Calculated properties

formula & space group & system & functional & remark & mean phonon-defect scattering rate τ⁻¹ at 0.5 THz from the force-constant perturbation V$_K$ alone [ns⁻¹] & mean phonon-defect scattering rate τ⁻¹ at 1 THz from the force-constant perturbation V$_K$ alone [ns⁻¹] & mean phonon-defect scattering rate τ⁻¹ at 1.5 THz from the force-constant perturbation V$_K$ alone [ns⁻¹] & mean phonon-defect scattering rate τ⁻¹ at 2 THz from the force-constant perturbation V$_K$ alone [ns⁻¹] & mean phonon-defect scattering rate τ⁻¹ at 3 THz from the force-constant perturbation V$_K$ alone [ns⁻¹] \\
\hline
zinc blende indium monophosphide & F$\bar{4}$3m & $\mathrm{Pt_{In}}$, charge state -1, free-carrier scattering neglected, defect concentration 1 × 10²⁰ cm⁻³ & r²SCAN + T-matrix and Boltzmann transport & this method missed its lab check on dopants that give free carriers; the defect's scattering is probably a little low; rough, as its electronic state depends on the k-points & 0.10 & 3.0 & 58 & 60 & 47 \\